Formula, Symmetry, Case, Method, Harmonic mean of the directional hole effective masses [m0]
ordered MoS₀.₆Se₁.₄, No. 8, "ultrathin sheet, thickness 1 layer", LDA, 0.603